Computed values

formula  case  method  remark  Ru 3d5/2 binding energy shift relative to the substrate peak [eV]
pristine RuAl(110)  surface Ru atom (bonded to 6 Al and 4 Ru, and to 2 C of the adsorbate; 0.2 Å above the adsorbate-free surface's top heavy atom) beside intact adsorbed hexafluoroacetylacetone (enol), adsorption density 1.00 nm⁻²  PBEsol ΔSCF on r2SCAN+rVV10 geometries  its lab check passed, but had no case like this  0.30